Formula, Symmetry, Theory, Shear modulus [GPa], Young's modulus [GPa]
Al3Zr10N16, R-3m, r²SCAN, 125, 315
MgCdSb2, P212121, r²SCAN+rVV10, 21, 54